{"formula": "ordered InAs0.5Sb0.5", "sg": "P3m1", "xc": "optB88-vdW", "volume [Å³ per atom]": 33.4}